With r2SCAN, we obtain for a (311)-oriented surface of Mg8Zn3GaSe12 (Cm) a surface energy of 0.44 J/m².
Calculations on a (100)-oriented surface of Zn3Se2S (Imm2) with r2SCAN+rVV10 yield a surface energy of 0.59 J/m².
Calculations on a (10-17)-oriented surface of MgNi7Ge4O16 (R-3m) with r2SCAN (remark: may be polar) yield a surface energy of 1.76 J/m².
Calculations on a (010)-oriented surface of TiTa2Fe2CoAs3 (Imm2) (spin-unpolarized) with r2SCAN (remark: may be polar) yield a surface energy of 2.27 J/m².
With r2SCAN, we obtain for a (11-23)-oriented surface of MgMnO3 (R3c) a surface energy of 1.66 J/m².
With r2SCAN+rVV10, we obtain for a (001)-oriented surface of Th4Ge3Bi (Pmmm) a surface energy of 0.95 J/m².
With r2SCAN+rVV10, we obtain for the (010) surface of Ba4P2S (Cc) a surface energy of 0.75 J/m².
With r2SCAN, we obtain for a (112)-oriented surface of LaNiIr (Imma) (spin-unpolarized) (remark: perhaps lowered by a distortion) a surface energy of 1.40 J/m².
Calculations on a (20-1)-oriented surface of PbY8Ta3O21 (C2) with r2SCAN yield a surface energy of 1.20 J/m².
With r2SCAN, we obtain for a (11-21)-oriented surface of SrGe4O9 (P321) a surface energy of 0.86 J/m².
With r2SCAN, we obtain for the (113) surface of PtCu2Au5 (P4/mmm) a surface energy of 1.19 J/m².
Calculations on the (0001) surface of Ca6IrCu5As6 (P-62m) with r2SCAN yield a surface energy of 1.15 J/m².
With r2SCAN+rVV10, we obtain for the (30-34) surface of ArHgXe34 (P-6m2) a surface energy of 0.07 J/m².
With r2SCAN, we obtain for a (11-1)-oriented surface of Zr4GaSi3 (Cm) a surface energy of 2.00 J/m².
Calculations on a (001)-oriented surface of W4As (P4/nmm) with r2SCAN yield a surface energy of 0.12 J/m².
With r2SCAN+rVV10, we obtain for a (100)-oriented surface of CuMgInTe3 (Cm) (remark: may be polar) a surface energy of 0.52 J/m².
With r2SCAN, we obtain for the (001) surface of RbW2O5 (Pnma) a surface energy of 0.32 J/m².
With r2SCAN, we obtain for a (100)-oriented surface of BaSrSiO4 (Pnma) a surface energy of 0.96 J/m².
With r2SCAN+rVV10, we obtain for the (001) surface of KCuTeO5 (P21/m) a surface energy of 0.40 J/m².
With r2SCAN, we obtain for a (001)-oriented surface of Zr8O2N3 (C2/m) a surface energy of 1.81 J/m².
With r2SCAN, we obtain for a (112)-oriented surface of V5B6 (I41/amd) a surface energy of 3.35 J/m².
Calculations on the (10-1) surface of OsAs4 (P21/c) with r2SCAN+rVV10 (remark: may be polar) yield a surface energy of 1.22 J/m².
With r2SCAN+rVV10, we obtain for the (001) surface of Ag4Bi7As8 (P21/m) a surface energy of 0.56 J/m².
With r2SCAN+rVV10, we obtain for the (110) surface of LaGaN (Cmcm) (remark: perhaps lowered by a distortion) a surface energy of 1.17 J/m².
With r2SCAN+rVV10, we obtain for the (11-1) surface of Cu2Al2Te3S (C2) a surface energy of 0.54 J/m².
With r2SCAN, we obtain for a (11-21)-oriented surface of Ba3Ca4H12BrCl (P-6) a surface energy of 0.47 J/m².
Calculations on the (0001) surface of Ru8B3 (P63/mmc) with r2SCAN yield a surface energy of 2.62 J/m².
With r2SCAN, we obtain for a (011)-oriented surface of KAgGaAlO4 (Pc) a surface energy of 0.98 J/m².
With r2SCAN, we obtain for the (30-31) surface of ScFe3Si2 (P6/mmm) a surface energy of 2.16 J/m².
With r2SCAN, we obtain for the (100) surface of La3InO6 (P21/c) a surface energy of 0.99 J/m².
Calculations on a (001)-oriented surface of BaMn2Sb2 (I4/mmm) with r2SCAN+rVV10 yield a surface energy of 0.65 J/m².
With r2SCAN, we obtain for a (100)-oriented surface of La6O8(O2) (C2/m) a surface energy of 0.85 J/m².